First-principles data

| Compound | Symmetry | Theory | Remark | E_mix (ref. YCoSi and YCoGe, both P4/nmm) [meV atom⁻¹] |
|---|---|---|---|---|
| Y2Co2SiGe | Imma | r2SCAN+rVV10 | doubtful: the cells may be in different spin or electronic states, so their differences needn't come from the stated change | 5.656 |